Within r²SCAN+rVV10, Ca4HgSe5 (R3m) is found to have an E_f of -1.62 eV/atom.
orthorhombic Y3C (Immm) was studied in r2SCAN, where its G equals 38 GPa and its Young's modulus (Y) equals 94 GPa.
FeAl31Bi16P16 (C2) was studied in r²SCAN+rVV10, where its theoretical density equals 4.85 g cm⁻³, its decomposition energy (negative if stable) equals 108 meV atom⁻¹ and its cohesive energy equals 3.68 eV/atom.
tetragonal Ca4Sb2Te (I-42d) was studied in r2SCAN, where its atomic volume equals 30.5 A^3/atom.
rhombohedral CuAl31O48 (R3) was studied in r2SCAN (remark: the magnetic order is undecided), where its maximum local magnetic moment equals 1.04 Bohr magnetons, its μ_0M equals 0.03 T and its energy by which FM order is favored over the best competing order equals 0.0 meV per magnetic atom.
Within r2SCAN, rhombohedral Ca2IrSi (R3m) is found to have an average vacancy-set energy of 1.79 eV.
V2ZnC (P63/mmc) was studied in r2SCAN, where its atomic volume equals 11.8 A^3/atom.
A (010) slab of orthorhombic Lu2Se3 (lutetium(III) selenide) (Fddd) was studied in r2SCAN, where its ionization potential (IP) equals 5.51 eV.
Within PBEsol, perovskite HoGaO3 is found to have a G of 89 GPa and a Young's modulus (Y) of 233 GPa.
Within r2SCAN, orthorhombic Zr2Ni3Al5 (Cmc21) is found to have a bulk modulus B of 137 GPa.
Within r²SCAN+rVV10, monoclinic GeTeSe (P21/m) is found to have an E_f of -0.10 eV/atom.
A (310) slab of orthorhombic Hg2BeTe3 (Cmc21) was studied in r²SCAN+rVV10, where its γ_surf equals 0.30 J/m2.
Within r²SCAN+rVV10, a (30-1) slab of monoclinic ordered CuGaTe0.5Se1.5 (C2) is found to have a γ_surf of 0.59 J/m2.
tetragonal Cs2InCl5 (P4/mmm) was studied in HSE06, where its calculated energy band gap equals 4.22 eV.
Within r²SCAN+rVV10, orthorhombic ordered In0.5Ga0.5As0.5P0.5 (Pmm2) is found to have a net spin moment of 0.00 μB per atom.
Within DD-RSH-CAM, hexagonal Na3Ca3AlP4 (P63mc) is found to have a calculated energy band gap of 2.24 eV.
2H-molybdenum disulfide (P63/mmc) was studied in r²SCAN+rVV10, where its net spin moment equals 0.00 μB per atom.
Within HSE06, as a correction to r²SCAN+rVV10, the (02-3) surface of Ag2HgSnTeSe3 (P1) (remark: a learned potential puts a cut that couldn't be used 0.09 J/m² lower) is found to have an ionization energy of the lowest-energy surface (HSE06) of 5.73 eV and a HSE06 electron affinity of 5.08 eV.
Within r²SCAN+rVV10, Zr3Zn5 (P4/mmm) is found to have an atomic volume of 17.0 A^3/atom.
monoclinic Ba24FeSn7O40 (C2) was studied in r²SCANh, where its theoretical density equals 5.89 g cm⁻³ and its decomposition energy (negative if stable) equals 83 meV atom⁻¹.
Within r2SCAN, a (31-2) slab of monoclinic YZr4N4 (C2/m) is found to have a WF of 2.57 eV.
Within HSE06, monoclinic ordered Cd0.125Zn0.875O (Cm) is found to have a net spin moment of 0.00 μB per atom.
Within r2SCAN, Ag3SiTe4 (I-42m) is found to have a G of 10 GPa and a Young's modulus (Y) of 27 GPa.
Within r2SCAN, a (010) slab of monoclinic CeHfO4 (C2/c) (remark: on (010), O next to Ce and Hf, H to O) is found to have an energy of side-by-side H2O dissociation products with the DFT functional chosen for the trial of -0.77 eV.